Calculations on Mo2CrWMn2Al2 in P-4m2 with LDA yield a magnetic moment of 0.19 μ_B/atom.

With GGA-PBEsol, we obtain for CrFe2Pd8(001) in C2/m (11.6-Å-thick slab) (remark: not the ground state) a magnetic moment of 1.02 μ_B/atom.

Calculations on ScInCrF6 in C2 with GGA-PBEsol yield a magnetic moment of 0.44 μ_B/atom.

With GGA-PBEsol, we obtain for CoPtNi3 in I4mm a magnetic moment of 0.76 μ_B/atom.

Calculations on the (11-20) surface of YCo2Zn in R3m (4.0 Å film) with r²SCAN yield a magnetic moment of 0.59 μ_B/atom.

With r²SCAN, we obtain for Co3Cu4(010) in Imm2 (8.9-Å-thick slab) a magnetic moment of 0.80 μ_B/atom.

Calculations on FeRhCu2(100) in I-4m2 (3.7-Å-thick slab) with GGA-PBEsol yield a magnetic moment of 0.72 μ_B/atom.

Calculations on RhCo2Ni(110) in P4mm (3.6-Å-thick slab) with GGA-PBEsol yield a magnetic moment of 1.36 μ_B/atom.

Calculations on LiVSi2O6 clinopyroxene(001) in C2/c (7.4-Å-thick slab) with HSE yield a magnetic moment of 0.20 μ_B/atom.

Calculations on MnAg8 in I4/mmm with BEEF-vdW yield a magnetic moment of 0.47 μ_B/atom.

With r²SCAN, we obtain for Fe2Co2PtNi(10-10) in P-3m1 (10.5-Å-thick slab) a magnetic moment of 1.80 μ_B/atom.

Calculations on NbMnRu2 in C2/m with GGA-PBEsol yield a magnetic moment of 0.94 μ_B/atom.

Calculations on CsCo2S2 in I4/mmm with r²SCAN yield a magnetic moment of 0.44 μ_B/atom.

With HSE, we obtain for Mn2Fe3Pd3Ni2 in P4mm (remark: not the ground state) a magnetic moment of 2.08 μ_B/atom.

With HISS, we obtain for Fe2Ir5Ni2(110) in C2/m (10.6-Å-thick slab) (remark: not the ground state) a magnetic moment of 1.23 μ_B/atom.

With GGA-PBEsol, we obtain for a (100)-oriented film of Fe10Si (t ≈ 10 Å, outermost Fe atoms replaced with Ru) a magnetic moment of 1.96 μ_B/atom.

Calculations on RhCo2(100) in P4/nmm (6.5-Å-thick slab) with HSE yield a magnetic moment of 1.68 μ_B/atom.

Calculations on CrAlSe3 in Cmc21 with r²SCAN yield a magnetic moment of 0.60 μ_B/atom.

With LDA, we obtain for the (11-20) surface of CoCu2Al4 in R-3m (6.9 Å film) a magnetic moment of 0.00 μ_B/atom.

Calculations on a (101)-oriented film of Co3Ni2Al5 (~11 Å thick ({510} of the parent cubic lattice)) with GGA-PBEsol yield a magnetic moment of 0.08 μ_B/atom.

Calculations on RuCo2Al in Fm-3m with TASK yield a magnetic moment of 1.19 μ_B/atom.

Calculations on Hf4CoAg(110) in P4/mmm (6.7-Å-thick slab) with mBEEF yield a magnetic moment of 0.29 μ_B/atom.

With r²SCAN-L, we obtain for Co5Pd2 in C2/m a magnetic moment of 1.35 μ_B/atom.

Calculations on YURh4B4C2 in Cmmm with HSE yield a magnetic moment of 0.17 μ_B/atom.